## Ru$_{3}$Ir (space group Pmmn, orthorhombic), (100) slab, 4.3 Å thin film
DFT-LDA results
electron work function: 5.44 eV

## Hf$_{6}$CuTe$_{2}$, (10$\bar{1}$0)-oriented film, slab thickness of about 13 Å, surface indexed in the ordered cell
hybrid DFT (HSE06) results
electron work function: 3.69 eV

## Ge$_{2}$SbTe$_{4}$ (space group C2/m, monoclinic), (110) slab, 11.6 Å thin film
hybrid DFT (HSE06) results
electron work function: 4.59 eV

## Sr$_{2}$IrAuIn$_{4}$ (space group Amm2, orthorhombic), (010) slab, 4.5 Å thin film
hybrid DFT (HSE06) results
electron work function: 3.16 eV

## Au$_{3}$Sb$_{2}$ (space group Pbam, orthorhombic), (010) slab, 8.4 Å thin film
hybrid DFT (HSE06) results
electron work function: 4.65 eV

## Sc3PdO, (100) film, about 9 Å thick (on the ordered crystal's own axes), with Bi for the outermost Sc
HSEsol+SOC results
electron work function: 4.05 eV

## LaCuGe2 (space group Cmcm), (001) surface, 8.4 Å film
DFT (PBEsol) results
electron work function: 3.76 eV

## Sr$_{2}$IrO$_{3}$ (space group Immm, orthorhombic), (100) slab, 7.3 Å thin film
vdW-DF-cx results
electron work function: 1.78 eV

## AgSn$_{4}$Sb$_{5}$ (space group I4/mmm, tetragonal), (001) slab, 15.0 Å thin film
DFT-LDA results
remark: doubtful
electron work function: 4.61 eV

## Y$_{8}$RuCu$_{2}$, (110)-oriented film, ~10 Å thick, indexed on the ordered crystal's axes, outermost Y replaced by Gd
DFT (PBEsol) results
electron work function: 3.00 eV

## SnAu (space group Pm$\bar{3}$m, cubic), (110) slab, 9.9 Å thin film
PBEsol+D3(BJ) results
electron work function: 4.32 eV

## ordered W$_{0.5}$Mo$_{0.5}$SiC$_{2}$ (space group P3m1, trigonal), (11$\bar{2}$0) slab, 6.2 Å thin film
DFT (PBEsol) results
electron work function: 4.84 eV

## Ca$_{3}$PdGa$_{3}$Ge$_{2}$ (space group P$\bar{6}$2m, hexagonal), (10$\bar{1}$0) slab, 6.0 Å thin film
r2SCAN+SOC results
electron work function: 3.38 eV

## Ta$_{2}$Fe$_{3}$Co, (10$\bar{1}$0)-oriented film, ~12 Å thick, indexed on the ordered crystal's axes, outermost Fe replaced by Ru
vdW-DF2 results
electron work function: 4.63 eV

## Ti2TaCo3 (space group Imma), (001) surface, 5.9 Å film
DFT (r2SCAN) results
electron work function: 4.22 eV

## Mg$_{5}$Ni (space group P4/mmm, tetragonal), (110) slab, 8.8 Å thin film
DFT (r2SCAN) results
electron work function: 3.76 eV